crystal  case  functional  remark  result
low-cristobalite SiO₂(101) (single-silanol coverage: 4.9 nm⁻²)  band of the Si-O stretch of OH bonded to Si (mixed with the motion of the slab's own bonds; bend of OH bonded to Si; 7 modes per cell) at the reacting site before the step Hf-O-H* + HfCl4 → Hf-O-HfCl3* + HCl (earlier: HfCl4 binds at O-H and loses Cl as HCl, then H2O replaces the grafted group's Cl with OH, releasing HCl (three times)), cell area 1.6 nm²  r2SCAN+rVV10  such values missed their lab check in r2SCAN+rVV10  harmonic vibrational frequency of the band's lowest mode 891 cm⁻¹; position of the band's highest-lying mode in the harmonic approximation 981 cm⁻¹
β-Si3N4(0001) with 6.0 NH2 and 6.0 NH per nm²  band of the symmetric N-H stretch of NH2 bonded to Hf (2 modes per cell) at the reacting site after the step N-Hf(NH2)(NMe2)2* + NH3 → N-Hf(NH2)2(NMe2)* + HNMe2 (earlier: Hf(NMe2)4 binds at N-H and loses NMe2 as HNMe2, then NH3 replaces the grafted group's NMe2 with NH2, releasing HNMe2), 1.5 nm² cell  r2SCAN+rVV10  such values missed their lab check in r2SCAN+rVV10; the product may have lower forms  harmonic vibrational frequency of the band's lowest mode 3480 cm⁻¹; position of the band's highest-lying mode in the harmonic approximation 3505 cm⁻¹
4H-SiC(0001), with one OH on each top Si atom  band of the Si-O stretch of OH bonded to Si (mixed with the motion of the slab's own bonds; bend of OH bonded to Si; 7 modes per cell) at the reacting site after the step O-H* + MoO2Cl2 → O-MoO2Cl* + HCl, 1.0 nm² cell  r2SCAN+rVV10  an idealized termination; the product may have lower forms  harmonic vibrational frequency of the band's lowest mode 828 cm⁻¹; position of the band's highest-lying mode in the harmonic approximation 909 cm⁻¹; harmonic IR band position for out-of-plane polarization 891 cm⁻¹; harmonic wavenumber for an electric field parallel to the surface 880 cm⁻¹
hydroxylated α-Al2O3(0001), with 15.3 bridging OH per nm²  band of the antisymmetric Ru-C stretch of CH bonded to two C and Ru (2 modes per cell) at the reacting site after the step O-H* + RuCp2 → O-Ru(C5H5)* + CpH, 1.4 nm² cell  r2SCAN+rVV10  such values missed their lab check in r2SCAN+rVV10; the product may have lower forms; less sure, as it couples to atoms that were held  harmonic vibrational frequency of the band's lowest mode 448 cm⁻¹; position of the band's highest-lying mode in the harmonic approximation 467 cm⁻¹